Calculated properties

According to r²SCAN+rVV10, bismuth silicon tellurium oxide glass (Bi$_{0.21}$Si$_{0.1}$Te$_{0.69}$O$_{1.895}$) (remark: a learned potential made the glass; this method failed its lab check; its conductivities tend to be low) has a k$_{AF}$ (T = 300 K) of 0.472 W m⁻¹ K⁻¹ and a heat diffusivity at 300 K of 0.234 mm²/s.